We ran BEEF-vdW on Lu$_{2}$Zr$_{2}$Ag (I4/mmm, No. 139) and found that its formation enthalpy is -0.07 eV atom⁻¹.
We ran HSE06 on Nb3Rh2Pt (P4/mmm) and found that its formation enthalpy is -0.62 eV atom⁻¹.
When BaSnSSe (Pmm2, No. 25) is calculated with HSE06, the formation enthalpy is -1.32 eV atom⁻¹.
When CsKNa$_{2}$Te$_{2}$ (P-3m1, No. 164) is calculated with r2SCAN, the formation enthalpy is -1.20 eV atom⁻¹.